Calculations on a 4-layer stack of WS2 in AbA BcB AbA BcB stacking (sites lettered from the bottom, anions in capitals, doped by two symmetric gates, carriers at 300 K, atoms held fixed, steps are vacuum above minus below, each extrapolated to the plane midway between the outermost atoms) with DFT-LDA (remark: the same calculation in r2SCAN+rVV10 missed its lab check) yield a Δφ (3×10¹³ holes/cm²) of -82.8 mV, a Δφ (1×10¹³ holes/cm²) of -87.0 mV, a Δφ (0.3×10¹³ holes/cm²) of -83.3 mV, an electrostatic potential difference across the undoped stack of -80.5 mV, a ΔV at n_e = 0.3×10¹³ cm⁻² of -80.9 mV and a ΔV at n_e = 1×10¹³ cm⁻² of -77.0 mV.
With DFT-LDA, we obtain for a WSe2–MoSe2 bilayer stacked AbA–BaB with the upper MoSe2 layer rotated in plane by 180° (sites lettered from the bottom, anions in capitals, strained to a common lattice, doped by two symmetric gates, carriers at 300 K, atoms held fixed, steps are vacuum above minus below, each extrapolated to the plane midway between the outermost atoms) (remark: the same calculation in r2SCAN+rVV10 missed its lab check) a Δφ (3×10¹³ holes/cm²) of -67.1 mV, a Δφ (1×10¹³ holes/cm²) of -52.0 mV, a Δφ (0.3×10¹³ holes/cm²) of -47.0 mV, an electrostatic potential difference across the undoped stack of -44.8 mV, a ΔV at n_e = 0.3×10¹³ cm⁻² of -52.1 mV and a ΔV at n_e = 1×10¹³ cm⁻² of -67.8 mV.
Calculations on AbA-BcB-CaC-AbA stacked 4-layer MoSe2 (bottom-up stacking notation, uppercase anions, clamped-ion calculation with symmetric dual-gate doping and 300 K carriers, vacuum potentials extrapolated to the plane halfway between the outermost atoms and taken as top minus bottom) with DFT-LDA (remark: the same calculation in r2SCAN+rVV10 missed its lab check) yield a Δφ (3×10¹³ holes/cm²) of -88.1 mV, a Δφ (1×10¹³ holes/cm²) of -150.7 mV, a Δφ (0.3×10¹³ holes/cm²) of -188.9 mV, an electrostatic potential difference across the undoped stack of -208.0 mV, a ΔV at n_e = 0.3×10¹³ cm⁻² of -189.4 mV and a ΔV at n_e = 1×10¹³ cm⁻² of -151.2 mV.